shorted FeCAP made of (001)-oriented Pca21 Hf₀.₅Zr₀.₅O₂ and Ti(0001) electrodes, 8 cation planes thick, ordered alloy, hcp Ti strained to fit the film, abrupt single-domain model, polarization counted from cubic fluorite, polarized from bottom to top, with one O moved from the film's outermost layer into the electrode at the top interface, one per 79 Å², neutral cell, planes counted from the interface that the polarization points away from | r²SCAN+rVV10 (remark: not checked against measurements; the film became distorted at an interface) | electronic density of states D(EF) in cation layer 7: 0.068 per eV per cation | electronic density of states D(EF) in cation layer 8: 0.24 per eV per cation
bare Pd(111), adsorbed product of the step ZnEt2 → ZnEt* + Et*, coverage 0.95 per nm² | r²SCAN on r²SCAN+rVV10 geometries (remark: the product may have lower forms) | adsorbate-modified work function: 4.75 eV
IrAl₃ (P6₃/mmc), freestanding 1.2-nm-thick (101̄0)-oriented thin film, conduction along [12̄10] at 300 K, 10 layers of atoms, each face ending in aluminum | PBEsol on rescaled r²SCAN geometries (remark: not checked against measurements; partly reconstructed from the ideal cut) | width-normalised ballistic conductance for a chemical potential shift of -0.2 eV: 5.42 G₀/nm | width-normalised ballistic conductance for a chemical potential shift of -0.1 eV: 5.58 G₀/nm | width-normalised ballistic conductance for a chemical potential shift of +0.1 eV: 5.71 G₀/nm | width-normalised ballistic conductance for a chemical potential shift of +0.2 eV: 5.48 G₀/nm
initially clean bixbyite Y₂O₃(111) with 3.1 O atoms per nm² each replaced by 2 Br, in-plane supercell area: 1.94 nm2 | RPBE//r²SCAN+rVV10 (remark: a rebuilt layer, which a real surface needn't reach) | shift of the vacuum level from the unmodified surface, relative to the potential deep in the slab: 1.56 eV
bare α-Al2O3(0001), band of the symmetric Mo-F stretch of F bonded to Mo (mixed with the Al-O stretch of O bonded to three Al and Mo; one mode per cell) at the reacting site after the step MoF6 → MoF5* + F*, 1.4 nm² cell | r²SCAN+rVV10 (remark: not checked against measurements; the product may have lower forms; less sure, as it couples to atoms that were held) | surface-normal component of the infrared intensity per cell: 4.9 km/mol
a-InZnO (In:Zn = 5:1), O atom (bonded to 3 In; 2.57 Å from the defect) at an O vacancy holding one H (charge -1; as H on metal; the missing O was bonded to 3 In; nearest metals In at 1.7 Å, In at 2.0 Å, In at 2.3 Å, In at 2.9 Å and Zn at 3.4 Å) | r2SCAN meta-GGA (remark: such values missed their lab check; a learned potential made the glass; the structure isn't a minimum in HSE06; it may ionize in a larger cell; metals trap two of the electrons, and in HSE06 such forms are almost never as stable as charge +1) | electric quadrupole coupling constant C_Q of the O-17 nucleus: 6.12 MHz | η (EFG): 0.30
beta-Si3N4 (P63/m), Mg on Si's site next to Si on N's site, on the N site with 3 Si neighbours at a mean 1.73 Å, net spin 1 μB at charge 0 and 0 μB at charge -1, in a metastable form at charge 0 | DD-r²SCAN (remark: it has rearranged away from the named sites) | mass-weighted displacement ΔQ between charge states 0 and -1: 2.84 amu^½ Å | maximum displacement of any atom between the q = 0 and q = -1 geometries: 0.46 Å
amorphous SiO2 with 4.1 F per nm², surface O atom (bonded to Si, and to O of the adsorbate; 2.0 Å below the adsorbate-free surface's top heavy atom) beside adsorbed atomic O, coverage 0.69 per nm² | r²SCAN ΔSCF on r²SCAN+rVV10 geometries (remark: its lab check passed, but had no case like this; one small patch, and a learned potential made the glass; the surface is metastable, as it has a lower form; a bond of the surface opens) | initial-state component of the O 1s binding energy shift with respect to the substrate line: 1.11 eV
amorphous InGaZnO₄ surface model (OH coverage = 6.9 nm⁻²), band of the O-H stretch of hydrogen-bonded OH bonded to two Zn (one mode per cell) at the reacting site before the step O-AlCl2* + H2O → O-AlCl(OH)* + HCl (earlier: AlCl3 monomer binds at O-H and loses Cl as HCl), slab model with a cell area of 1.2 nm² | DFT (PBEsol) (remark: not checked against measurements; one small patch, and a learned potential made the glass) | surface-normal component of the infrared intensity per cell: 23 km/mol
wurtzite GaN co-doped with Li (8.33% of cation sites) and Ti (16.7% of cation sites), fully relaxed Ga₃₆Ti₈Li₄N₄₈ supercell, one special quasi-random structure | r²SCAN+rVV10 (remark: not checked against measurements) | longitudinal sound velocity v33^D: 7.57 km/s
(100)-oriented Si (2×1 reconstruction, starting termination of one H per dimer atom, subsequent HF uptake of 0.8 nm⁻²), recoil ejection of H from the surface, outward normal impulse on the hydrogen atom, bound to 1 surface silicon atom and recessed 0.01 Å from the highest atom, 1.18 nm² simulation cell at 0 K | HSE06 on r²SCAN geometries (remark: the same calculation in r2SCAN missed its lab check on differences between elements' cohesive energies) | neutral H removal energy at frozen geometry: 3.49 eV
cleavage of the Si(OH)F-Si back bond (the Si-Si bond) by aqueous OH⁻ and N(CH₃)₄⁺ on an edge of a ten-atom Si cluster capped with H, representing a Si(100) face, 3 additional explicit water molecules, 1 M preassociated etchant, associative pathway | r²SCAN-D4/SMD//B3LYP-D4 (remark: this method missed its lab check) | free energy of the pre-reaction complex with respect to the isolated reactants at 25 °C: -35.4 kJ mol⁻¹ | first transition-state Gibbs energy referenced to infinitely separated reactants (silicon–oxygen bond formation and 2 hydrogen transfers, 25 °C): 17.2 kJ mol⁻¹ | free energy of intermediate 1 (adduct) at 25 °C with respect to the separated reactants: -21.6 kJ mol⁻¹ | free energy of the Si–Si cleavage transition state TS2 at 25 °C relative to the reactants at infinite separation: -25.5 kJ mol⁻¹ | ΔG(IM2) relative to isolated reactants (bond cleaved, new group on central atom, T = 25 °C): -49.8 kJ mol⁻¹ | ΔG(TS3, H transfer) vs. separated reactants at 25 °C: -46.9 kJ mol⁻¹